[r2SCAN] GaScO3(110) (space group C2/c, No. 15), terminated by O over Sc: surface energy = 1.29 J/m^2
[r2SCAN] CaCu5-type Co5Y(10-11), terminated by a half-occupied layer of Co over Co and YCo2: surface energy = 2.19 J/m^2